First-principles data

compound  symmetry  system  method  remark  result
Ti2N  P42/mnm  interstitial W  optB86b-vdW on r2SCAN geometries  not checked against measurements; it pushes an atom of Ti off its site  solution energy of W relative to bulk W 5.91 eV
extra Mo atom in methyl-doped organosilicate glass (SiCOH) at one CH3 to three Si  -  defect charge +1, E_F at mid-gap, mean over cells (lowest-energy site in each)  PBEsol on r2SCAN geometries  not checked against measurements; the glass is a bond-switching model  solution energy relative to bulk Mo 5.71 eV; solution energy relative to a free Mo atom -1.40 eV
hydrogenated amorphous silicon (a-Si:H) containing 10% hydrogen (H₁₂Si₁₀₈ supercell)  -  one CO2 molecule, at the minimum-energy site of one simulation cell, centre 2.11 Å from the closest atom of the guest-free glass, closest contact O···H = 2.26 Å  PBE0-D3(BJ) on r2SCAN+rVV10 geometries  not checked against measurements; a learned potential made the glass; for the intact gas, which may also react with the glass  incorporation energy E_inc (free-gas reference, negative means bound) 0.06 eV
added Cu atom in a-Al₃O₃N  -  defect charge -1, E_F at mid-gap, mean over cells (lowest-energy site in each)  DD-PBE0 on r2SCAN geometries  not checked against measurements; a learned potential made the glass  solution energy relative to a free Cu atom 0.74 eV
Si₄O₅N₂ (amorphous)  -  one CH4 molecule, at the minimum-energy site of one simulation cell, centre 2.84 Å from the closest atom of the guest-free glass, closest contact H···O = 2.54 Å  r2SCAN+rVV10  not checked against measurements; a learned potential made the glass  incorporation energy E_inc (free-gas reference, negative means bound) -0.10 eV; zero-point energy correction to the solution energy 0.09 eV
N5 Ta4  I4/m, No. 87  Ag on the Ta site, chemical potentials bounded by the elemental phases or spontaneous vacancy formation, competing compounds not considered  PBEsol on r2SCAN geometries  not checked against measurements  E_sol(Ag), Ta-rich, μ_Ag = E_bulk(Ag) 5.58 eV; E_sol(Ag), N-rich, μ_Ag = E_bulk(Ag) 2.75 eV
tantalum(III) nitride (TaN)  P-6m2, No. 187  Cu on the N site, chemical potentials bounded by the elemental phases or spontaneous vacancy formation, competing compounds not considered  PBEsol on r2SCAN geometries  not checked against measurements; may not be converged with the cell's size  E_sol(Cu), Ta-rich, μ_Cu = E_bulk(Cu) 6.14 eV; E_sol(Cu), N-rich, μ_Cu = E_bulk(Cu) 8.81 eV
organosilicate glass (SiCOH) with one methyl group to each Si (modelled as Si22C22O33H66)  -  one CO2 molecule, at one cell's lowest site, centred 1.25 Å from the nearest atom of the undisturbed glass, closest contact O to H 2.53 Å  r2SCAN+rVV10  not checked against measurements; the glass is a bond-switching model  incorporation energy E_inc (free-gas reference, negative means bound) -0.40 eV; zero-point energy correction to the solution energy 0.02 eV
added Al atom in a-Ru₅₀Ti₅₀  -  starting positions at the largest voids, after relaxation, mean over sites  r²SCAN  not checked against measurements; a learned potential made the glass; the glass settled further at some sites  solution energy relative to bulk Al -1.13 eV
RhAl  Pm-3m  B trapped at a vacancy of Al, B next to 4 Rh and 1 Al, including the vacancy's formation, B taken from α-rhombohedral B, removed Al referred to the pure element  r²SCAN  not checked against measurements  solution energy without ZPE correction 3.25 eV
single Cu impurity atom in a borosilicate glass of composition four B to 15 Si  -  defect charge +2, E_F at mid-gap, mean over cells (lowest-energy site in each)  DD-PBE0 on r2SCAN geometries  not checked against measurements; the glass is a bond-switching model  solution energy relative to a free Cu atom 0.12 eV
cobalt disilicide (CoSi₂)  Fm-3m, No. 225  Ge on the Si site, chemical potentials bounded by the elemental phases or spontaneous vacancy formation, competing compounds not considered  RPBE on r2SCAN geometries  not checked against measurements  E_sol(Ge), Co-rich, μ_Ge = E_bulk(Ge) 0.10 eV; E_sol(Ge), Si-rich, μ_Ge = E_bulk(Ge) 0.72 eV